[r²SCAN] AsYZr (I4/mmm, No. 139): lightness in the CIE L*a*b* color space = 73, a* = 2, colour coordinate b* = 3, CIELAB chroma C* = 3
[r²SCAN] Ni₂SbSc (P6₃/mmc, No. 194): lightness in the CIE L*a*b* color space = 71, a* = 2, colour coordinate b* = 2, CIELAB chroma C* = 3